{"formula": "In2AlP2As", "sg": "Imm2", "xc": "DFT-r2SCAN", "lattice constant a [Å]": 4.123, "lattice constant b [Å]": 12.31, "lattice constant c [Å]": 5.828}
{"formula": "In2O3", "sg": "C2/m", "case": "(110) surface, 6.4 Å film", "xc": "DFT-PBEsol", "surface energy [J/m²]": 0.90}
{"formula": "t-HfO₂(100) surface", "case": "7.1 Å thick", "xc": "DFT-r2SCAN", "calculated band gap [eV]": 4.24, "measured": "bulk HfO2 (amorphous): band gap 5.7 eV (electron energy loss spectroscopy)"}
{"formula": "Sr₄HfTiNb₂O₁₂", "sg": "I4/mmm", "xc": "WC", "remark": "doubtful: the cell and its end members may not have kept one structure", "energy of mixing from Sr2TiNbO6 and Sr2HfNbO6 in the P4/mmm structure [meV/atom]": -0.567}
{"formula": "KRbTa₂O₆", "sg": "C2/m", "xc": "DFT-PBEsol", "density [g/cm³]": 6.018, "mean distance to the nearest neighbour [Å]": 2.074, "lattice constant a [Å]": 9.637, "lattice constant b [Å]": 8.456, "lattice constant c [Å]": 7.927, "β of the conventional cell [°]": 95.66}
{"formula": "TiIrO4", "sg": "P-421m", "case": "neutral Ti vacancy, 24-atom cell", "xc": "DFT-r2SCAN", "mean outward shift of the defect site's first shell of neighbours [Å]": 0.150, "largest shift of a host atom [Å]": 0.265}
{"formula": "YLuSc₂O₆", "sg": "R3", "xc": "MACE-MPA-0 (machine-learned potential)", "volume [Å³ per atom]": 13.1}
{"formula": "ilmenite-type MgSnO₃", "xc": "r2SCAN+D3(BJ)-ATM", "calculated widest gap near the Fermi level [eV]": 3.538, "calculated gap between filled and empty levels [eV]": 3.538, "measured": "MgSnO3 (phase not stated): optical gap 3.38 eV (film, direct allowed, spray-deposited from 1:1 Mg:Sn solution, annealed at 500 C, Tauc plot)"}